## Si(100)-(2×1) passivated with one Br per dimer atom (two per dimer), etch step (*Si)2SiBr2 + Cl(g) → (*Si)SiBr2Cl + *Si• (Cl• breaking the Si-Si back bond; once the site has reacted with 1 Br2), surface area of 1.18 nm² per cell
r2SCAN+rVV10 results
remark: includes the strain of a crowded layer; one ligand starts as a bridge to another atom; other bonds change too; without the halogen atom's spin-orbit coupling
ZPE correction to the reaction energy (separated reactants → product): 0.03 eV

## a-Si₃N₄ surface at coverages of 4.3 nm⁻² for NH₂ and 4.3 nm⁻² for NH, etch step (*N)2(*NH)SiF + H2O(g) → (*N)2SiF(OH)···*NH2 (H2O adding across the Si-N back bond (to *NH)), reacting Si (pre-reaction bonds Si–F 1.61, Si–N 1.70/1.78/1.82 Å), 1.16 nm² slab cell
r2SCAN+rVV10 results
remark: its edge-sharing tetrahedra may be unusually reactive; one patch of a glass that a learned potential made; one site of one small amorphous model; other bonds change too; the surface is metastable, as it has a lower form
zero-point energy correction to the reaction energy relative to the separated reactants: 0.14 eV